DFT results

crystal & symmetry & system & method & result \\
\hline
Re2Co3Al & No. 65 & - & DFT (r2SCAN) & largest site-resolved magnetic moment 1.46 μB; magnetization 0.00 T; absolute spin polarisation at the Fermi level 0.00 %; lowest energy among non-FM spin configurations, referenced to FM -14 meV per magnetic atom \\
CaAuSb & P63/mmc & (10-12) surface & r2SCAN+rVV10 & WF 3.65 eV \\
ScAlCO & No. 186 & - & DFT (r2SCAN) & heat of formation -1.93 eV/atom \\
AgIn3P2Te2 & No. 115 & - & hybrid DFT (HSE06) & computed smallest direct gap 0.73 eV \\
Cr4AlGeC2 & No. 187 & - & DFT (r2SCAN) & modulus of rigidity (G) 112 GPa; elastic modulus (E) 275 GPa \\
ZrAl2Ge & No. 139 & - & OFR2 & mass density 5.27 g/cm³; total DOS at the Fermi energy 0.42 per eV per atom \\
Li4TiS4 & I-42m & - & DFT (r2SCAN) & heat of formation -1.50 eV/atom \\
BaCo5P3 & Cmcm & - & DFT (r2SCAN) & heat of formation -0.54 eV/atom \\
Ca3Pd20Ge6 & Fm-3m & - & DFT (r2SCAN) & modulus of rigidity (G) 35 GPa; elastic modulus (E) 97 GPa \\
Bi3InSe6 & R3m & (10-17) surface & r2SCAN+rVV10 & specific surface energy 0.48 J/m² \\
Cs2BeO2 & P21/c & ion: Cs, by: vacancy, directions: 1 & r2SCAN (on a learned potential's structures, which DFT didn't relax again where its forces were small, with any size correction from that potential's own relaxations) & E_m(V_Cs) along the lowest-barrier path 0.19 eV \\
CeHfF7 & No. 4 & - & r2SCAN+rVV10 & modulus of rigidity (G) 23 GPa; elastic modulus (E) 55 GPa \\